Rb₃Cd₂Cl₂F₅ (I4/mmm)
functional: r2SCAN
EFG tensor eigenvalue V_zz for Cd: -3.12 ×10²¹ V/m²
cadmium electric field gradient (EFG) asymmetry parameter: 0.00
EFG tensor eigenvalue V_zz for Cl: 7.90 ×10²¹ V/m²
chlorine electric field gradient (EFG) asymmetry parameter: 0.00
absolute value of eQV_zz/h at the chlorine nucleus: 15.6 MHz
position of the highest-frequency peak in the chlorine NQR spectrum: 7.80 MHz

ScZrS₃ (P2₁/m)
functional: r2SCAN
enthalpy of formation: -2.0 eV per atom